Calculated properties

[r2SCAN+U] LaCu3O4 in Pm-3n: site-projected magnetic moment of Cu = 0.42 μB, site-projected magnetic moment of O = 0.21 μB
[r²SCAN] HfV2Fe9 in R-3m: site-projected magnetic moment of Hf = -0.40 μB, site-projected magnetic moment of V = -2.28 μB
[r²SCAN] MgMoFe4 in F-43m: site-projected magnetic moment of Mg = -0.10 μB, site-projected magnetic moment of Mo = -1.31 μB, site-projected magnetic moment of Fe = 2.48 μB
[r2SCAN+U] RbCrMo2O8 in P-3: site-projected magnetic moment of Cr = 2.38 μB
[r2SCAN+U] Li2WF6 in P4_2/mnm: site-projected magnetic moment of W = 0.93 μB
[r2SCAN+U] RbFeTc2O8 in P-3m1: site-projected magnetic moment of Fe = 3.46 μB, site-projected magnetic moment of Tc = -0.19 μB
[r²SCAN] La5ZnSn3 in P63/mcm: site-projected magnetic moment of Zn = 0.07 μB, site-projected magnetic moment of Sn = -0.06 μB
[r2SCAN+rVV10] C4H14CuK2N6O8 in P21/c: site-projected magnetic moment of Cu = 0.65 μB
[r²SCAN] CoCr4Te8 in P-3m1: site-projected magnetic moment of Co = 0.69 μB
[r²SCAN] AgRhF5 in C2/c: site-projected magnetic moment of Ag = 0.13 μB, site-projected magnetic moment of Rh = 0.47 μB
[r²SCAN] VFeIr2 in P4/mmm: site-projected magnetic moment of V = -1.12 μB, site-projected magnetic moment of Fe = 2.86 μB, site-projected magnetic moment of Ir = 0.16 μB
[r²SCAN] CrFe14Al in P4/mmm: site-projected magnetic moment of Cr = -2.66 μB, site-projected magnetic moment of Al = -0.14 μB
[r²SCAN] UNiC2 in P4/nmm: site-projected magnetic moment of U = 1.01 μB, site-projected magnetic moment of Ni = 0.56 μB
[r²SCAN] Rb2Pa(IO3)6 in R-3: site-projected magnetic moment of Pa = 0.80 μB
[r²SCAN] SrLa3Rh in P6_3/mmc: site-projected magnetic moment of Sr = 0.10 μB, site-projected magnetic moment of La = 0.07 μB, site-projected magnetic moment of Rh = 0.04 μB
[r²SCAN] Th6Mn23-type Lu6Fe23 in Fm-3m: site-projected magnetic moment of Lu = -0.30 μB